First-principles data

We ran r²SCAN+rVV10 on AuNpI6 (C2/m) and found that its states at the Fermi level is 0.24 per eV per atom.
We ran r²SCAN+rVV10 on ZnRb$_{2}$SbH (P2$_{1}$/m) and found that its electrons per atom (filled shells, Sb 5p) is 4.7, its band centre from the valence band top (filled shells, Sb 5p) is -0.83 eV, its electrons per atom (filled shells, H 1s) is 1.6 and its band centre from the valence band top (filled shells, H 1s) is -3.54 eV.
We ran r2SCAN on Fe$_{2}$Tl$_{3}$S$_{4}$ (Pnma) and found that its calculated least direct gap is 1.12 eV and its calculated band gap with spin-orbit coupling is 1.05 eV.
When ZnGaON (P1) is calculated with r2SCAN, the mean Bader charge (Zn) is 1.20 e, the mean Bader charge (Ga) is 1.72 e, the mean Bader charge (O) is -1.31 e and the mean Bader charge (N) is -1.61 e.
When FeNi$_{3}$La$_{4}$O$_{12}$ (P-1) is calculated with r²SCAN+U, the formation energy is -2.57 eV/atom.
We ran r²SCAN+rVV10 on BiAuLa (R-3m) and found that its interband ε2 (3 eV) is 14 and its interband ε2 (5 eV) is 9.6.
We ran r2SCAN on Ni$_{2}$Co (Immm) and found that its mean Bader basin volume (Co) is 10.4 Å³ and its mean Bader basin volume (Ni) is 10.7 Å³.
When ZnSbF$_{5}$ (P2$_{1}$/c) is calculated with r2SCAN, the electrons per atom (filled shells, Zn 3d) is 10, the band centre from the valence band top (filled shells, Zn 3d) is -4.04 eV, the electrons per atom (filled shells, Sb 5s) is 1.7, the band centre from the valence band top (filled shells, Sb 5s) is -5.12 eV, the electrons per atom (filled shells, Sb 5p) is 1.1 and the band centre from the valence band top (filled shells, Sb 5p) is -4.26 eV.
When Mn$_{2}$PbI$_{6}$ (C2/m) is calculated with r²SCAN+U+rVV10, the sizes of spin moments (with spin-orbit coupling, Mn) is 4.64 μB.
We ran r²SCAN+rVV10 on copper silver selenide (AgCuSe) (Cm) and found that its bulk over shear modulus is 3.02, its longitudinal sound speed is 3.03 km/s, its transverse sound speed is 1.45 km/s, its mean sound speed is 1.63 km/s, its Debye temperature is 178 K and its minimum lattice thermal conductivity is 0.45 W/(m K).
When Ir$_{9}$Y$_{2}$La (R-3m) is calculated with r2SCAN, the plasma frequency is 3.04 eV, the rms Fermi velocity is 2.54 ×10⁵ m/s, the resistivity times mean free path is 14.5 ×10⁻¹⁶ Ω m², the lowest plasma frequency is 2.95 eV, the highest plasma frequency is 3.23 eV and the resistivity times mean free path along best axis is 13.9 ×10⁻¹⁶ Ω m².
When Al$_{2}$Pd$_{4}$Mg$_{3}$ (P-3m1) is calculated with r2SCAN, the width of hyperbolic range is 0.00 eV and the mean interband ε2 from 800 to 2500 nm is 15.
When OsAg$_{2}$NaCl$_{8}$ (P2/m) is calculated with r²SCAN+rVV10, the calculated band gap is 0.00 eV.
When Y2Ti4Ga3C3 (C2/c) is calculated with r2SCAN, the plasma frequency is 2.58 eV, the rms Fermi velocity is 3.35 ×10⁵ m/s, the resistivity times mean free path is 25.5 ×10⁻¹⁶ Ω m², the lowest plasma frequency is 1.47 eV, the highest plasma frequency is 3.05 eV and the resistivity times mean free path along best axis is 18.2 ×10⁻¹⁶ Ω m².
We ran r²SCAN shifted to the HSE06 gap on AgCuHgF6 (P42nm) and found that its refractive index at 589 nm (across c) is 0.98 and its refractive index at 589 nm (along c) is 1.22.
When InZn$_{4}$Ag$_{3}$ (Pmma) is calculated with r2SCAN, the states at the Fermi level per eV per atom of its element (Ag 4d) is 0.042, the states at the Fermi level per eV per atom of its element (Zn 3d) is 0.006, the states at the Fermi level per eV per atom of its element (In 5s) is 0.066 and the states at the Fermi level per eV per atom of its element (In 5p) is 0.42.
When BiInNi$_{2}$Zr$_{2}$ (I-42d) is calculated with r²SCAN shifted to the HSE06 gap, the refractive index at long wavelengths is 4.71, the electronic permittivity is 22.2, the refractive index at 589 nm is 4.55, the birefringence at long wavelengths is 0.005, the birefringence at 589 nm is 0.019 and the onset of direct absorption at 1 per μm is 0.73 eV.
We ran r2SCAN on YGdCs$_{2}$O$_{4}$ (P-3m1) and found that its mean spins with what they induce (Gd) is 7 μB.
We ran r²SCAN+U+rVV10 on HgCuRb$_{2}$Br$_{6}$ (P2$_{1}$/c) and found that its nearest neighbours (Cu–Br) is 2.44 Å, its nearest neighbours (Hg–Br) is 2.51 Å and its nearest neighbours (Rb–Br) is 3.44 Å.
When Al$_{4}$NiCoY$_{2}$ (Amm2) is calculated with r2SCAN, the plasma frequency is 3.64 eV, the rms Fermi velocity is 3.85 ×10⁵ m/s, the resistivity times mean free path is 15.6 ×10⁻¹⁶ Ω m², the lowest plasma frequency is 2.85 eV, the highest plasma frequency is 4.51 eV and the resistivity times mean free path along best axis is 10.6 ×10⁻¹⁶ Ω m².
When K2ScCrS4 (P2/m) is calculated with HSE06, the calculated band gap is 2.47 eV.
When Ir$_{2}$MnW (I4/mmm) is calculated with r2SCAN, the colour CIELAB (L*) is 81, the colour CIELAB (a*) is -1, the colour CIELAB (b*) is -1 and the colour CIELAB (C*) is 1.
When IrSc$_{3}$O$_{6}$ (R-3) is calculated with r2SCAN, the elastic constant (C11) is 285 GPa, the elastic constant (C12) is 140 GPa, the elastic constant (C13) is 166 GPa, the elastic constant (C33) is 261 GPa, the elastic constant (C44) is 67.1 GPa and the elastic constant (C14) is -1.4 GPa.
When Al$_{8}$Mn$_{4}$La (I4/mmm) is calculated with r2SCAN, the field gradient Vzz (La) is 3.67 ×10²¹ V/m², the field gradient's asymmetry (La) is 0.00, the quadrupole coupling size (La) is 18.3 MHz, the highest NQR line (La) is 3.92 MHz, the field gradient Vzz (Mn) is -3.28 ×10²¹ V/m² and the field gradient's asymmetry (Mn) is 0.63.